AlTeS₃ (P2₁/c)
functional: r2SCAN+rVV10
Al 3p orbital occupancy per atom: 1.7
Te 5s orbital occupancy per atom: 1.9
occupied Te 5s band center relative to the valence band maximum: -11.49 eV
Te 5p orbital occupancy per atom: 3.3
S 3p orbital occupancy per atom: 4.6
occupied S 3p band center relative to the valence band maximum: -2.42 eV

VOF₃ (Cm)
functional: r2SCAN+rVV10
V 3d orbital occupancy per atom: 2.7
occupied V 3d band center relative to the valence band maximum: -3.23 eV
O 2p orbital occupancy per atom: 4.5
occupied O 2p band center relative to the valence band maximum: -1.78 eV
F 2p orbital occupancy per atom: 5.4
occupied F 2p band center relative to the valence band maximum: -2.36 eV

La₂Ag₃GaAl₄ (P4̄m2)
functional: r2SCAN
Ga 4s orbital occupancy per atom: 1.1
band center ε_4s − EF of occupied Ga states: -6.74 eV
Ga 4p orbital occupancy per atom: 2.3
band center ε_4p − EF of occupied Ga states: -3.07 eV
Al 3p orbital occupancy per atom: 2.3
band center ε_3p − EF of occupied Al states: -2.58 eV

Na6H5F (C2/m)
functional: r2SCAN
H 1s orbital occupancy per atom: 1.6
occupied H 1s band center relative to the valence band maximum: -0.81 eV
F 2p orbital occupancy per atom: 5.8
occupied F 2p band center relative to the valence band maximum: -3.84 eV

La₃Rh₃Sn (Cmcm)
functional: r2SCAN
La 5d orbital occupancy per atom: 2.1
band center ε_5d − EF of occupied La states: -2.20 eV
La 4f orbital occupancy per atom: 0.2
band center ε_4f − EF of occupied La states: -1.81 eV
Rh 4d orbital occupancy per atom: 8.4
band center ε_4d − EF of occupied Rh states: -2.32 eV

Sc2AgZn6 (P6/mmm)
functional: r2SCAN
Sc 3d orbital occupancy per atom: 2.3
band center ε_3d − EF of occupied Sc states: -1.78 eV
Ag 4d orbital occupancy per atom: 9.9
band center ε_4d − EF of occupied Ag states: -5.06 eV
Zn 3d orbital occupancy per atom: 10
band center ε_3d − EF of occupied Zn states: -7.53 eV

C22H40N10O8 (P-1)
functional: r2SCAN+rVV10
C 2p orbital occupancy per atom: 2.6
occupied C 2p band center relative to the valence band maximum: -4.84 eV
H 1s orbital occupancy per atom: 0.6
occupied H 1s band center relative to the valence band maximum: -6.25 eV
O 2p orbital occupancy per atom: 4.9
occupied O 2p band center relative to the valence band maximum: -3.50 eV

Hf4ZrMnSb2 (I4/mcm)
functional: r2SCAN
Sb 5s orbital occupancy per atom: 1.4
band center ε_5s − EF of occupied Sb states: -10.50 eV
Sb 5p orbital occupancy per atom: 3.6
band center ε_5p − EF of occupied Sb states: -3.88 eV

C₉H₆Cl₂N₂S (P2₁/c)
functional: r2SCAN+rVV10
S 3p orbital occupancy per atom: 3.8
occupied S 3p band center relative to the valence band maximum: -4.00 eV
Cl 3p orbital occupancy per atom: 5.1
occupied Cl 3p band center relative to the valence band maximum: -4.11 eV

Mg₃NiPd₂In₃ (P6̄2m)
functional: r2SCAN
In 5p orbital occupancy per atom: 2.6
band center ε_5p − EF of occupied In states: -3.13 eV

BaCu₃P₃ (Pm3̄n)
functional: r2SCAN
Ba 5p orbital occupancy per atom: 6.0
band center ε_5p − EF of occupied Ba states: -13.35 eV
Cu 3d orbital occupancy per atom: 9.6
band center ε_3d − EF of occupied Cu states: -3.63 eV
P 3p orbital occupancy per atom: 4.2
band center ε_3p − EF of occupied P states: -3.17 eV

YAgSe₂ (R3̄m)
functional: r2SCAN+rVV10
Ag 4d orbital occupancy per atom: 9.8
occupied Ag 4d band center relative to the valence band maximum: -3.21 eV
Y 4d orbital occupancy per atom: 1.7
Se 4p orbital occupancy per atom: 4.8
occupied Se 4p band center relative to the valence band maximum: -2.06 eV

PtGe₁₃Si₁₇P (P1)
functional: r2SCAN
Si 3p orbital occupancy per atom: 2.7
band center ε_3p − EF of occupied Si states: -4.13 eV
P 3p orbital occupancy per atom: 3.6
band center ε_3p − EF of occupied P states: -4.59 eV

Ba₂CdCl₆ (P2₁/c)
functional: r2SCAN+rVV10
Ba 5p orbital occupancy per atom: 6.0
occupied Ba 5p band center relative to the valence band maximum: -10.59 eV
Cd 4d orbital occupancy per atom: 10
occupied Cd 4d band center relative to the valence band maximum: -6.43 eV
Cl 3p orbital occupancy per atom: 5.8
occupied Cl 3p band center relative to the valence band maximum: -1.23 eV

Y2NiFeO6 (P21/c)
functional: r2SCAN+U
O 2p orbital occupancy per atom: 5.0
band center ε_2p − EF of occupied O states: -3.22 eV

YBi₁₂O₂₀ (I23)
functional: r2SCAN
Y 4d orbital occupancy per atom: 1.2
band center ε_4d − EF of occupied Y states: -2.64 eV
Bi 6s orbital occupancy per atom: 1.7
band center ε_6s − EF of occupied Bi states: -8.16 eV
Bi 6p orbital occupancy per atom: 1.4
band center ε_6p − EF of occupied Bi states: -3.39 eV

Fr₂AmB₂O₇ (C2/c)
functional: r2SCAN
O 2p orbital occupancy per atom: 4.7
occupied O 2p band center relative to the valence band maximum: -2.92 eV

Ir₂InB₂ (I4/mmm)
functional: r2SCAN
B 2p orbital occupancy per atom: 2.3
band center ε_2p − EF of occupied B states: -6.22 eV

Mn₃Pd₂Au (P4/mmm)
functional: r2SCAN
Mn 3d orbital occupancy per atom: 5.4
band center ε_3d − EF of occupied Mn states: -3.76 eV
Pd 4d orbital occupancy per atom: 9.4
band center ε_4d − EF of occupied Pd states: -3.70 eV
Au 5d orbital occupancy per atom: 9.7
band center ε_5d − EF of occupied Au states: -5.25 eV

Hf₂Ni₃Sn₂ (R3m)
functional: r2SCAN
Sn 5p orbital occupancy per atom: 3.2
band center ε_5p − EF of occupied Sn states: -3.70 eV

(NO₂)BF₄ (P2₁/c)
functional: r2SCAN+rVV10
B 2p orbital occupancy per atom: 0.8
occupied B 2p band center relative to the valence band maximum: -3.91 eV
N 2p orbital occupancy per atom: 2.2
occupied N 2p band center relative to the valence band maximum: -9.45 eV
O 2p orbital occupancy per atom: 3.9
occupied O 2p band center relative to the valence band maximum: -6.33 eV

PaBr₄F (I4/m)
functional: r2SCAN+rVV10
Pa 6d orbital occupancy per atom: 1.8
occupied Pa 6d band center relative to the valence band maximum: -2.47 eV
Pa 5f orbital occupancy per atom: 1.6
occupied Pa 5f band center relative to the valence band maximum: -1.18 eV
Br 4p orbital occupancy per atom: 5.1
occupied Br 4p band center relative to the valence band maximum: -1.24 eV

Zr₃Fe₂Si₃ (Cmcm)
functional: r2SCAN
Zr 4d orbital occupancy per atom: 3.2
band center ε_4d − EF of occupied Zr states: -2.21 eV
Fe 3d orbital occupancy per atom: 6.9
band center ε_3d − EF of occupied Fe states: -2.40 eV
Si 3p orbital occupancy per atom: 3.1
band center ε_3p − EF of occupied Si states: -3.41 eV

Na₃Tl₃CoO₈ (R3̄m)
functional: r2SCAN
O 2p orbital occupancy per atom: 5.0
occupied O 2p band center relative to the valence band maximum: -2.31 eV